Computed values

Formula  System  Method  net atomic charge from Bader analysis for one Sn atom 3.3 Å from the center of the defect [e]  net atomic charge from Bader analysis for one Sn atom 3.9 Å from the center of the defect [e]  Mean Bader charge on 2 Sn atoms at 4.2 Å from the defect centre [e]  Mean Bader charge on 2 Sn atoms at 4.8 Å from the defect centre [e]  net atomic charge from Bader analysis for one Sn atom 4.9 Å from the center of the defect [e]  net atomic charge from Bader analysis for one Sn atom 5.5 Å from the center of the defect [e]
tetragonal stannous oxide  K substitutional on Sn adjacent to an Y substitutional on Sn (K_Sn–Y_Sn), in the q = 0 charge state  DFT (r2SCAN)  1.32  1.30  1.33  1.31  1.31  1.30